Simulation summary

Cs$_3$In$_2$Bi$_2$ [Immm], (001) surface; RPBE (remark: relaxed again to a volume 15% larger than its try's); RPBE ΔE$_{ads}$(*H) 0.03 eV; ΔE$_{ads}$(OH) at the RPBE level 0.19 eV; RPBE adsorption energy of H relative to that of OH -0.16 eV
LaNi2In2 [C2/m], (310) surface; RPBE; RPBE ΔE$_{ads}$(*H) -0.18 eV; ΔE$_{ads}$(OH) at the RPBE level -0.85 eV; RPBE adsorption energy of H relative to that of OH 0.67 eV
YZr$_3$N$_4$ [Cmmm], (021) surface, slab: large; RPBE; RPBE ΔE$_{ads}$(*H) -0.09 eV; ΔE$_{ads}$(OH) at the RPBE level -1.338 eV; RPBE adsorption energy of H relative to that of OH 1.25 eV
ScZr$_3$N [Pm-3m], (100) surface; RPBE; RPBE ΔE$_{ads}$(*H) -0.697 eV
Zr$_2$PtSi$_2$ [Immm]; RPBE; RPBE ΔE$_{ads}$(*H) -0.38 eV
VSbO$_4$ (vanadium antimonate) [I4$_1$md], (100) surface; RPBE; RPBE ΔE$_{ads}$(*H) -0.53 eV
BaGe$_5$ [Imma], (001) surface; RPBE; RPBE ΔE$_{ads}$(*H) 0.44 eV
NiZr$_3$N$_3$ [P4/mmm], (001) surface, slab: large; RPBE; RPBE ΔE$_{ads}$(*H) -0.231 eV
Sr3InO [Pm-3m], (100) surface; RPBE; RPBE ΔE$_{ads}$(*H) -0.52 eV; ΔE$_{ads}$(NH$_2$) at the RPBE level -0.82 eV; RPBE adsorption energy of H relative to that of NH$_2$ 0.30 eV
Co5Al4Si [P4/mmm], (110) surface; RPBE; RPBE ΔE$_{ads}$(*H) -0.484 eV; ΔE$_{ads}$(CO) at the RPBE level -1.88 eV; RPBE adsorption energy of H relative to that of CO 1.39 eV
Ba7Bi3O2 [I4/mmm], (001) surface; RPBE; RPBE ΔE$_{ads}$(*H) -0.91 eV
Ni$_4$Ge$_3$Si [P2$_1$/m], (012) surface; RPBE; RPBE ΔE$_{ads}$(*H) -0.43 eV; RPBE ΔE$_{ads}$(*Cl) -1.25 eV; RPBE adsorption energy of H relative to that of Cl 0.82 eV